V2PtSe6 [C2/m, monoclinic] was studied in r2SCAN meta-GGA, where its calculated VBM–CBM gap equals 0.00 eV.
the (1 1 0) Zn4Ag3Co surface [P4/mmm, tetragonal] (10.1 Å film) was studied in HSE06 hybrid DFT, where its calculated VBM–CBM gap equals 0.00 eV.
Within DFT (PBEsol), the (1 1 0) Pd3Cs2S4 surface [Fmmm, orthorhombic] (8.1 Å film) (remark: doubtful: a missing or small moment may come from starting with too little spin, or none) is found to have a calculated VBM–CBM gap of 0.00 eV.
Within MS0, the (10-10) Al3IrNb2 surface [P63/mmc, hexagonal] (13.4 Å film) is found to have a calculated VBM–CBM gap of 0.00 eV.